- CaK2Cl4 (space group Pbam): r²SCAN+rVV10 distance to the next valence band 0.03 eV